TiMnO4 (Cccm, no. 66), neutral interstitial H (H_i), 36-atom host supercell, chemical potentials taken from the elemental phases by DFT (PBEsol) => defect formation energy 1.6 eV
La4In2O (I4/mmm, no. 139), neutral La monovacancy (V_La) (next to 2 O), 35-atom host supercell, chemical potentials taken from the elemental phases by DFT (PBEsol) => defect formation energy 1.8 eV